Calculated properties

orthorhombic TaMo2W6 [Imm2, no. 44] | DFT (r2SCAN) | density of states within about 0.4 eV of the Fermi level 0.386 states/eV per atom | energy of mixing from TaW8 and TaMo8 in the I4/mmm structure -8.269 meV/atom